r2SCAN on r2SCAN+rVV10 geometries predicts that reacted HBr (split into Br (on Ru) and H (on Ru)) on Ru(0001)-(2×2) with 0.25 ML of O in hcp sites (surface concentration Γ = 0.99 nm⁻²) (remark: other products may be lower) has a Φ (with adsorbate) of 5.07 eV.
r2SCAN on r2SCAN+rVV10 geometries gives reacted NO (split into N (on Al and Ru) and O (on Al and Ru)) on pristine RuAl(110) (surface concentration Γ = 1.00 nm⁻²) (remark: other products may be lower) a Φ (with adsorbate) of 4.98 eV.
r2SCAN on r2SCAN+rVV10 geometries gives intact adsorbed MoO2Cl2 on bare Mo(110) surface (surface concentration Γ = 0.89 nm⁻²) (remark: partly dissociated, with a bond stretched by over 18%; at best metastable, as a reacted form is lower) a Φ (with adsorbate) of 4.47 eV.
r2SCAN on r2SCAN+rVV10 geometries predicts that the adsorbed product of the step HfCl3* → HfCl2* + Cl* (earlier: HfCl4 dissociates at its bond to Cl) on pristine TiN(100) (surface concentration Γ = 0.86 nm⁻²) (remark: the product may have lower forms) has a Φ (with adsorbate) of 4.43 eV.
r2SCAN on r2SCAN+rVV10 geometries gives intact adsorbed C2H4 on bare Cu(111) (coverage 1.14 per nm²) a Φ (with adsorbate) of 4.22 eV.
r2SCAN on r2SCAN+rVV10 geometries predicts that reacted H2O2 (split into OH (on Ti) and OH (on Si and Ti)) on bare C54-TiSi2(001) (coverage 0.64 per nm²) (remark: the thin slab distorts; the surface is metastable, as it has a lower form; other products may be lower) has a Φ (with adsorbate) of 3.75 eV.
r2SCAN on r2SCAN+rVV10 geometries gives reacted GaMe3 (split into CH3Ga (on Rh) and 2 × CH3 (on Rh)) on bare Rh(111) surface (surface concentration Γ = 1.01 nm⁻²) (remark: other products may be lower) a Φ (with adsorbate) of 4.26 eV.
r2SCAN on r2SCAN+rVV10 geometries gives intact adsorbed OH on p(2×2)-O/Ir(111) (0.25 ML, fcc hollow) (surface concentration Γ = 0.98 nm⁻²) a Φ (with adsorbate) of 5.78 eV.
r2SCAN on r2SCAN+rVV10 geometries predicts that intact adsorbed Al(NMe2)3 on pristine NiAl(110) (surface concentration Γ = 1.08 nm⁻²) has a Φ (with adsorbate) of 3.79 eV.
r2SCAN on r2SCAN+rVV10 geometries predicts that reacted EtSH (split into C2H5S (on Si) and H (on Si)) on NiSi(010) (clean surface, Pnma indexing, b = shortest axis) (surface concentration Γ = 0.89 nm⁻²) (remark: the thin slab distorts; the surface is metastable, as it has a lower form; other products may be lower) has a Φ (with adsorbate) of 4.19 eV.
r2SCAN on r2SCAN+rVV10 geometries predicts that intact adsorbed EtSH on bare CoSi2(111), ending in a Si-Co-Si trilayer (coverage 0.91 per nm²) has a Φ (with adsorbate) of 4.33 eV.
r2SCAN on r2SCAN+rVV10 geometries gives reacted Ti(NMe2)4 (split into C8H23N4Ti (on W) and H (on W)) on bare W(110) surface (surface concentration Γ = 0.88 nm⁻²) (remark: other products may be lower) a Φ (with adsorbate) of 3.01 eV.